First-principles data

[HSE06 + Boltzmann transport with a constant relaxation time] Ni4Sc3Si4 [No. 71], r2SCAN-relaxed structure, a < b < c (remark: the same calculation in r2SCAN missed its lab check on Hall coefficients for a constant mean free path; a component's sign depends on the scattering that is assumed): ordinary RH (B ∥ a, B → 0, 295 K) = 7.04 ×10⁻¹⁰ m³/C, 295 K ordinary Hall coeff. (low field, B along b, − for electrons, + for holes) = 2.96 ×10⁻¹⁰ m³/C, low-field ordinary Hall coeff. (295 K, B ∥ c, n-type negative) = 3.63 ×10⁻¹⁰ m³/C, 295 K ordinary Hall coeff. (low field, avg. over directions, − for electrons, + for holes) = 4.54 ×10⁻¹⁰ m³/C
[HISS] 4H-CSi [No. 186], Fe_i, spin state with total moment 2 μB for defect charge 0 and 1 μB for defect charge -1: ΔQ (0/-1) = 1.61 amu^½ Å, maximum atomic displacement between charge states 0 and -1 = 0.17 Å
[B3LYP-D4/C-PCM] third transition state in the aqueous cleavage of the Ge-Si bond of Ge(SiH3)(OH)2-SiH3 (a cluster model of SiGe) by OH⁻ with N(CH3)4⁺, 3 further explicit waters, etchant at 1 mol/L, its parts already together, associative path; at this point: H transfer: d(Ge–Si) for the bond to the leaving group = 4.125 Å, imag. freq. (abs. value) = 1141 1/cm
[PBEsol ΔSCF on r²SCAN+rVV10 geometries] clean (111) surface of iridium, surface Ir atom (bonded to 9 Ir, and to O of the adsorbate; 0.1 Å above the adsorbate-free surface's top heavy atom) beside intact adsorbed HCOOH, coverage = 0.98/nm2: Ir 4f7/2 BE (vs. EF, one-point calibration to experiment) = 60.69 eV, Ir 4f7/2 CLS relative to the substrate component = -0.12 eV
[HSE06 (relaxed in HSE06)] substitutional N at the O site in amorphous InGaZnO4 quenched at 3 K/ps, O site, original bond lengths Ga–O 1.88 Å, Zn–O 2.02 and 2.10 Å, In–O 2.29 Å (remark: a learned potential made the glass; not checked against measurements, and a related check on crystals missed; the RPA puts such levels lower in energy; one site in one model; includes a lasting rearrangement of the glass): (−/+) transition level below the conduction band = 0.55 eV
[harmonic transition-state theory on RPBE//rev-vdW-DF2] CHNH2* dissociation into CNH2* and H* on the Si-terminated C49-TiSi2(021) surface (a < c < b): base-10 logarithm of the forward reaction rate constant in s⁻¹ at 200 °C = 4.4, base-10 logarithm of the forward reaction rate constant in s⁻¹ at 300 °C = 6.0, base-10 logarithm of the forward reaction rate constant in s⁻¹ at 400 °C = 7.0, log10 of the site-normalized backward rate constant in s⁻¹ at unit coverages, 300 °C = 6.1
[r²SCAN+rVV10//rev-vdW-DF2] an adlayer of MoCp on Mo(110), 1.12 nm² cell (remark: not checked against measurements): mean energy of formation per adsorbate from Mo(s), CH4(g) and H2(g) at 0.9 per nm² = 5.57 eV, mean energy of formation per adsorbate from Mo(s), CH4(g) and H2(g) at 2.7 per nm² = 4.92 eV, mean energy of formation per adsorbate from Mo(s), CH4(g) and H2(g) at 3.6 per nm² = 5.06 eV, mean energy of formation per adsorbate from Mo(s), CH4(g) and H2(g) at 4.5 per nm² = 5.49 eV
[rev-vdW-DF2 with spin-orbit coupling] MoSe2-MoSe2-WSe2 van der Waals stack with stacking sequence AbA-CaC-AbA from the bottom up, stacking listed bottom to top, anions in uppercase, layers strained to a common in-plane lattice constant (remark: not checked against measurements): valence band maximum at the K point with respect to the top-surface vacuum level = -5.083 eV, layer 1 character of the valence-band maximum (bottom layer = 1) = 0.00 %, layer 2 character of the valence-band maximum (bottom layer = 1) = 1 %, layer 3 character of the valence-band maximum (bottom layer = 1) = 99 %, conduction band minimum at 0.56 of the way along Γ–K relative to the top vacuum level = -4.217 eV, layer-resolved CBM weight (layer 1, numbered bottom to top) = 29 %
[PBEsol] polar orthorhombic (Pca21) ZrO2 with La on 6.25% of the cation sites and compensating vacancies on 1.56% of the O sites, stress-free, one quasi-random Zr30La2O63 cell, uniform polarization reversal with oxygen crossing the cation planes, through Pbcm (remark: the same calculation in r2SCAN+rVV10 missed its lab check; real films switch at far lower fields): intrinsic Ec from the steepest slope of the path (forward) = 14.9 MV/cm, intrinsic coercive field from the maximum slope of the switching path, backward = 14.4 MV/cm
[r²SCAN-D4//ωB97X-D3(BJ)] gas-phase ion-pair formation e⁻ + ZnEtBr → ZnEt⁺ + Br⁻ + e⁻ (remark: not checked against measurements): Eth (thermochemical, 0 K) = 7.85 eV
[r²SCAN-D4//ωB97X-D3(BJ)] gas-phase dissociation GaMe3(NCMe) → GaMe3 + MeCN, NCMe: acetonitrile (remark: not checked against measurements): bond dissociation energy at 0 K = 0.47 eV
[r²SCAN+rVV10] monoclinic (P21/c) ZrO2 with Y on 12.5% of the cation sites and compensating vacancies on 3.12% of the O sites, with the dopants filling adjacent cation planes in turn, normal to the polar phase's a axis, stress-free, Zr28Y4O62 cell: average effective coordination number of Y = 6.3, average bond distance of Y to its bonded neighbors = 2.255 Å, average effective coordination number of Zr = 6.5, average bond distance of Zr to its bonded neighbors = 2.137 Å, average effective coordination number of O = 3.4, average bond distance of O to its bonded neighbors = 2.148 Å
[r²SCAN-D4/SMD//B3LYP-D4] the aqueous cleavage of the Ge-O bond of Ge(OH)3-OH by HF, 3 further explicit waters, etchant at 1 mol/L, associative path (remark: this method missed its lab check; in ωB97M-V/SMD it lies below a neighboring minimum, so is no barrier from that side): Gibbs free energy change from the isolated reactants to the second transition state (hydrogen transfer) at 25 °C = -0.6 kJ mol⁻¹
[B2GP-PLYP-D3(BJ)//ωB97X-D3(BJ)] gas-phase electron-impact dissociative ionization NHCl2 + e⁻ → Cl⁺ + NHCl + 2e⁻ (remark: not checked against measurements): Eth (thermochemical, 0 K) = 14.79 eV
[DD-PBE0 on r²SCAN geometries] one excess Pb atom in methyl-terminated silicate glass (SiCOH) having 2 methyl groups per 3 Si atoms, q = +1, midgap Fermi level, mean over the most stable site in each supercell (remark: not checked against measurements; the glass is a bond-switching model): solution energy relative to a free Pb atom = -1.04 eV
[B3LYP-D4/C-PCM] the first transition state in the aqueous cleavage of the Si-Si bond of Si(SiH3)2(OH)-SiH3 (a cluster model of silicon) by HF, 6 further explicit waters, etchant at 1 mol/L, associative path; at this point: Si-F forms: r(Si–Si_leaving) = 2.402 Å, imag. freq. (abs. value) = 98 1/cm, forming Si–F bond distance = 2.154 Å, angle between the incoming and leaving groups at the reaction center = 178 deg
[ωB97X-D3(BJ) (ωB97X-V for some structures)] gas-phase protolysis Ni(acac)2 + HCl → Ni(acac)Cl + Hacac, Hacac: acetylacetone (enol), acac: acetylacetonate (remark: a ground state's spin is unsure): standard entropy of activation at 298 K (p° = 1 bar) on the triplet surface with respect to infinitely separated reactants = -142.5 J/(mol K), ΔZPE‡ relative to separated reactants (triplet path) = -1.5 kJ mol⁻¹
[transition-state theory on r²SCAN+rVV10] bare tungsten(110), tricarbonyl(cycloheptatriene)molybdenum adsorbed on a full inhibitor layer of bis(dimethylamino)dimethylsilane (bound by SiMe2(NMe2)2 → SiC4H12N* + C2H6N*; 1.3 per nm²), 10 Pa gas pressure, 1.48 nm² cell (remark: not checked against measurements; it binds more strongly between the inhibitors; with estimated vibrations): common logarithm of the fraction of sites occupied by the intact molecule at equilibrium at 250 °C, disregarding reactions = -8.9
[rev-vdW-DF2//r²SCAN+rVV10] BF3 adsorbed on α-cristobalite SiO2(101) with 4.9 Si-CH3 per nm², coverage 0.61 per nm², intact (remark: not checked against measurements): adsorption energy (negative if bound) = -0.16 eV
[HISS] an O vacancy with added H and F near the interface of amorphous Al2O3 on bixbyite In2O3(001), 0.0 Å into the bixbyite In2O3 from interface 1 (remark: one site in one model; not checked against measurements): passivation reaction energy (negative if exothermic) exchanging atoms with H2 molecules and F2 molecules (Fermi level at mid-gap of bixbyite In2O3) = -6.48 eV, passivation reaction energy (negative if exothermic) from HF (Fermi level at mid-gap of bixbyite In2O3) = -3.44 eV
[HSE06] bixbyite In2O3, Ti_In–v_In, charge -1, spin 1/2, on the In site with 6 O at a mean 2.18 Å and the In site with 6 O at a mean 2.19 Å, about C1 symmetry, nucleus: In with 6 O at 2.11 to 2.23 Å, 2.23 Å from the atom with the most spin (remark: this charge is never the stable one; the isotropic part lacks core polarization): isotropic part of the ¹¹⁵In hyperfine interaction = -143 MHz, ¹¹⁵In dipolar hyperfine coupling T (A∥ = A_iso + 2T) = 0.53 MHz
[RPBE] Pt_2 on F-terminated TiN(111), F filling every site of the next N layer, minimum-energy geometry found, adsorbate–surface reaction allowed (remark: the same calculation in r2SCAN+rVV10 missed its lab check; may include a change of the surface itself; it reacts with the surface, and a lower structure may well be missing; an idealized termination): binding energy per atom relative to isolated adatoms (positive = bound) = 1.55 eV, formation energy per atom relative to the bulk metal = 0.87 eV, binding energy per atom relative to free atoms (positive = bound) = 3.95 eV
[RPBE//rev-vdW-DF2] MoH2(ads) on hex. MoSi2(10-11) (Si-term.) (remark: the same calculation in rev-vdW-DF2 missed its lab check; the surface itself rearranges; an adsorbed atom has sunk below the surface): E_f relative to Mo(s) and H2(g) = 0.58 eV
[RPBE//rev-vdW-DF2] surface reaction CH3C(O)NCH_ads → CH3C(O)NC_ads + H_ads on single-crystal Ru(10-15): energy barrier for the surface reaction from the adsorbed initial state = 0.45 eV